Calculated properties

Q: What does DFT (r2SCAN) give for the (110) surface of TaRu3Al2 in P4/mmm (8.7 Å film)?
A: The electron work function is 4.71 eV.

Q: What does AM05 give for the neutral point defect Sn(Ge) in orthorhombic ordered Sn0.5Ge0.5Te in Fdd2 (32-atom cell, from the pure elements) (remark: doubtful: it includes the strain energy of another functional's geometry)?
A: The defect formation energy is -0.46 eV.

Task: estimate the PBEsol+D3(BJ) result for a (010)-oriented surface of monoclinic CuBSSe in Cc (10.8 Å film) (remark: doubtful: it includes the strain energy of another functional's geometry).
Answer: surface energy σ 0.89 J/m2

Task: estimate the DFT-PBEsol result for the neutral point defect V(Fe) (site 3 of 4) in rhombohedral Fe7Co in R-3m (32-atom cell, Co-rich).
Answer: defect formation energy 2.13 eV

Q: What does PET-OMAD-S (machine-learned potential) give for InGa5N3PAs2 in Cm?
A: The arithmetic mean of the Voigt and Reuss shear moduli is 35.50 GPa, the polycrystalline Young's modulus (Hill) is 94.37 GPa, the highest zone-center phonon frequency of the computed cell is 560.4 cm⁻¹, the In6N3PAs2–Ga6N3PAs2 mixing energy (P31m endmembers as reference) is 59.64 meV per atom, the Poisson's ratio (Hill) is 0.329 and the empirical Vickers hardness estimate is 5.361 GPa.

Task: estimate the DFT (r2SCAN) result for a (110)-oriented surface of tetragonal Sc5SiS4 in I4/m (11.6 Å film).
Answer: average distance from each atom to its closest neighbor 2.544 angstrom, slab thickness between the outermost nuclei 10.84 angstrom and shortest interatomic distance 2.423 angstrom

Task: estimate the HISS result for a (110)-oriented surface of antifluorite Mg2C (15.3 Å film).
Answer: electron affinity 2.79 eV

Q: What does DFT (r2SCAN) give for monoclinic TiMnO4 in P21/c?
A: The theoretical largest energy gap near the Fermi level is 1.116 eV and the theoretical E_LUMO − E_HOMO is 1.116 eV.

Task: estimate the PET-MAD-S 1.6 (machine-learned potential) result for a sheet of orthorhombic PdF4 in Cmce (1 layer) (remark: doubtful: it includes the strain energy of another functional's geometry).
Answer: heat of formation -1.27 eV atom⁻¹

Task: estimate the DFT-PBEsol result for a (010)-oriented surface of monoclinic RbO2 in C2/c (6.8 Å film).
Answer: electron work function 3.54 eV

Task: estimate the hybrid DFT (HSE06) result for a (110)-oriented surface of tetragonal Ru2AlSi in P4/mmm (8.3 Å film).
Answer: theoretical band gap E_g 0.00 eV

Task: estimate the TASK result for the point defect Ir(In) in tetragonal AgInS2 (1 in 8) (remark: doubtful: the moment doesn't fit the electron count, so bands are partly filled on this k-mesh).
Answer: net μ_spin per cell 0.662 μB and maximum local spin moment 0.394 μB

Task: estimate the revPBE0 result for tetragonal Cs2MgBr4 in I4/mmm.
Answer: average volume per atom 39.5 Å^3/atom

Q: What does MEAM (force field) give for a (100)-oriented surface of tetragonal Co4Ni5 in I4/mmm (3.7 Å film)?
A: The surface energy σ is 2.01 J/m2.

Task: estimate the DFT-PBEsol result for the point defect Lu(Hf) in rhombohedral Mg2HfSnO6 in R3 (1 in 4).
Answer: net μ_spin per cell 1 μB and maximum local spin moment 0.092 μB

Q: What does DFT (r2SCAN) give for the point defect Ni(Pt) in orthorhombic CaPtGe in Imm2 (1 in 8)?
A: The electronic density of states near the Fermi level (within about 0.4 eV) is 0.373 states/eV per atom.

Q: What does DFT-PBEsol give for monoclinic Pd2Au3Sn2 in C2/m?
A: The a-axis lattice constant is 9.226 angstrom, the unit-cell parameter b is 3.499 angstrom, the c-axis lattice parameter is 7.724 angstrom, the theoretical density is 13.88 g/cm³, the average distance from each atom to its closest neighbor is 2.752 angstrom and the ∠(a, c) of the conventional cell is 92.46 °.

Q: What does DFT (LDA) give for monoclinic In3AlN2P2 in Cm?
A: The electronic density of states near the Fermi level (within about 0.4 eV) is 0.073 states/eV per atom.

Task: estimate the mBEEF result for monoclinic Be2ZnTe3 in Cc.
Answer: theoretical band gap E_g 2.49 eV

Q: What does DFT-PBEsol give for the (010) surface of Ta3Al in Cmcm (4.7 Å film)?
A: The electron work function is 4.57 eV.

Task: estimate the BEEF-vdW result for a (100)-oriented surface of tetragonal FeCoGa in I4mm (5.7 Å film).
Answer: magnetic moment per atom 1.24 Bohr magnetons per atom

Task: estimate the DFT-PBEsol result for the neutral point defect H(i) in tetragonal Cs5HF4 in I4/m (30-atom cell).
Answer: theoretical largest energy gap near the Fermi level 2.215 eV and theoretical E_LUMO − E_HOMO 0.733 eV

Task: estimate the hybrid DFT (HSE06) result for Ti substituting for Sc (12-fold site) in Sc6RhAs2 in P31m (1 in 18).
Answer: substitution energy E_sub 0.07 eV

Task: estimate the DFT-PBEsol result for the (001) surface of Sc2Te3 in Fddd (18.2 Å film).
Answer: electron affinity 4.65 eV